Computed values

monoclinic Hg$_{2}$(HF)(OH)$_{2}$F$_{2}$ (P2$_{1}$), (001) surface plane by r²SCAN+rVV10 -> ionization potential (semilocal DFT) 8.28 eV, electron affinity at the semilocal level 5.87 eV
tetragonal Ti$_{6}$C$_{2}$N (P4$_{2}$/mnm) by r2SCAN -> average volume per atom 12.8 Å³/atom